Calculations on a rhenium atom occupying a titanium lattice site (Re_Ti) in B1 CTi (1 of 16 replaced) with rev-vdW-DF2 yield a DOS near EF (about ±0.4 eV) of 0.271 states/eV per atom.

Calculations on GaO₃Si (space group P3̄1m) with DFT-LDA (remark: doubtful: it includes the strain energy of another functional's geometry) yield a formation energy from the elements of -2.57 eV/atom.

Calculations on a neutral missing rhodium atom (v_Rh) (next to 7 Al and 1 Ti) in TiRh₆Al₅ intermetallic (space group Cmmm) (36 atoms per supercell) with HSE yield a DOS near EF (about ±0.4 eV) of 0.234 states/eV per atom.

Calculations on a tin atom occupying an arsenic lattice site (Sn_As) in gamma-As₂Rh₂Sr (1 of 10 replaced) with r2SCAN+rVV10 yield a substitutional energy of 0.60 eV.

Calculations on a (101̄1)-oriented surface of Co₂PdNi₂ intermetallic (space group R3̄m) (film thickness 6.6 Å) with r2SCAN+rVV10 yield a WF of 4.69 eV.

With GGA-PBEsol, we obtain for a neutral missing aluminum atom (v_Al) in Hf₂NbAl intermetallic (space group P4/mmm) (32 atoms per supercell) a DOS near EF (about ±0.4 eV) of 0.982 states/eV per atom.

With DFT-LDA, we obtain for Rh substituting for In in In2Ge2O7 (space group Fd-3m) (1 in 8) a computed largest gap near EF of 0.417 eV and a computed E_LUMO − E_HOMO of 0.417 eV. Experiment gives undoped In2Ge2O7 (C2/m) a band gap of 4.43 eV.

With PET-OMat-S (machine-learned potential), we obtain for a ruthenium atom occupying a phosphorus lattice site (Ru_P) in Ag₃PSe₄ (space group Pmn2₁) (1 of 4 replaced) a substitutional energy of 0.94 eV.

With r²SCAN, we obtain for the (110) surface of wolframite-type FeMoO4 (space group P2/c) (3.6 Å film) (remark: doubtful: it includes the strain energy of another functional's geometry) a γ_surf of 0.90 J/m².

With HSE, we obtain for a (100) slab of BaCuFS (~8 Å thick) a computed direct band gap of 2.901 eV.

With GGA-PBEsol, we obtain for a neutral missing niobium atom (v_Nb) (site 2 of 5) in Nb₁₄WFe intermetallic (space group P4/mmm) (32 atoms per supercell) a DOS near EF (about ±0.4 eV) of 1.046 states/eV per atom.

Calculations on a (100) slab of CaCuAl intermetallic (about 14 Å thick, orientation given in the ordered crystal's axes, with zinc in place of the outermost copper) with r²SCAN yield a DOS near EF (about ±0.2 eV) of 0.446 states/eV per atom.

Calculations on ClSSc (space group Pmmn) with DFT-LDA yield a computed energy band gap of 1.86 eV.

Calculations on a (100)-oriented surface of Ba₂IrO₄ (barium iridium oxide) (space group I4/mmm) (film thickness 4.0 Å) with SCAN+rVV10 yield a DOS near EF (about ±0.2 eV) of 0.652 states/eV per atom.

Calculations on a tellurium atom occupying a zinc lattice site (Te_Zn) in GeO₃Zn ilmenite (1 of 8 replaced) with HSE yield a computed E_LUMO − E_HOMO of 1.506 eV.

With HSE, we obtain for a sodium atom occupying an indium lattice site (Na_In) in corundum-type In₂O₃ (space group R3̄c) (1 of 16 replaced) (remark: doubtful: it includes the strain energy of another functional's geometry) a substitutional energy of 5.23 eV.